{"formula": "monoclinic Bi2Be2O5", "sg": "#15", "xc": "DFT (r2SCAN)", "electronic contribution to the dielectric constant from r2SCAN": 5.47}
{"formula": "tetragonal HgAl2S4", "sg": "#82", "xc": "DFT (r2SCAN)", "electronic contribution to the dielectric constant from r2SCAN": 5.22}
{"formula": "trigonal Tl2TeO6", "sg": "#150", "xc": "DFT (r2SCAN)", "electronic contribution to the dielectric constant from r2SCAN": 5.70}
{"formula": "LiH", "sg": "Fm-3m", "observed": "electronic permittivity = 3.6 (table mostly at 300 K)", "xc": "DFT (r2SCAN)", "electronic contribution to the dielectric constant from r2SCAN": 3.89}
{"formula": "LiAlW2N4", "sg": "P-3m1", "xc": "DFT (r2SCAN)", "electronic contribution to the dielectric constant from r2SCAN": 11.44}
{"formula": "orthorhombic LuTeCl", "sg": "#59", "xc": "DFT (r2SCAN)", "electronic contribution to the dielectric constant from r2SCAN": 5.59}
{"formula": "rhombohedral CuBO2", "sg": "#166", "xc": "DFT (r2SCAN)", "electronic contribution to the dielectric constant from r2SCAN": 7.76}
{"formula": "triclinic ordered CuAs1.5P0.5", "sg": "#2", "xc": "DFT (r2SCAN)", "electronic contribution to the dielectric constant from r2SCAN": 17.79}
{"formula": "TlZnMoO4(OH)", "sg": "P21", "xc": "DFT (r2SCAN)", "electronic contribution to the dielectric constant from r2SCAN": 3.78}
{"formula": "LiLuMgN2", "sg": "P3m1", "xc": "DFT (r2SCAN)", "electronic contribution to the dielectric constant from r2SCAN": 6.11}
{"formula": "KBr3", "sg": "Pbcn", "xc": "DFT (r2SCAN)", "electronic contribution to the dielectric constant from r2SCAN": 3.58}
{"formula": "RbBO2", "sg": "R-3c", "xc": "DFT (r2SCAN)", "electronic contribution to the dielectric constant from r2SCAN": 2.39}